r2SCAN + Boltzmann transport with a constant mean free path gives PdNiTe (Pnma) (r2SCAN structure, axes b < c < a) (remark: this method missed its lab check) an apparent carrier density from the size of the mean Hall coefficient at 295 K of 2.86 ×10²² cm⁻³ and a Hall mobility at 295 K per nm of mean free path of 1.32 cm²/(V s).

r2SCAN + Boltzmann transport with a constant mean free path predicts that Heusler PbPd2Y (Fm-3m) (r2SCAN structure) (remark: this method missed its lab check; the lattice has imaginary phonons at 295 K in one or more functionals) has an apparent carrier density from the size of the mean Hall coefficient at 295 K of 2.30 ×10²² cm⁻³ and a Hall mobility at 295 K per nm of mean free path of 2.05 cm²/(V s).